{"formula": "clean TiN(100)", "case": "reaction MoF6 → MoF5* + F* at a full inhibitor layer of bis(dimethylamino)dimethylsilane (bound by SiMe2(NMe2)2 → SiC4H12N* + C2H6N*; 1.1 per nm²), less one molecule per cell,, lateral cell area: 1.78 nm²", "xc": "r2SCAN+rVV10", "reacting Mo-F distance at the transition state [Å]": 2.56, "reacting F-Ti distance at the transition state [Å]": 1.99}
{"formula": "Mo (110), bare", "case": "reaction MoOF4 → MoOF3* + F* at a full inhibitor layer of bis(dimethylamino)dimethylsilane (bound by SiMe2(NMe2)2 → SiC6H17N2* + ½ H2; 2.0 per nm²), lateral cell area: 1.54 nm²", "xc": "r2SCAN+rVV10", "remark": "the inhibitors move aside, over an unknown barrier", "reacting Mo-F distance at the transition state (shorter of two) [Å]": 2.08, "reacting Mo-F distance at the transition state (longer of two) [Å]": 2.61, "reacting Mo-Mo distance at the transition state [Å]": 2.80}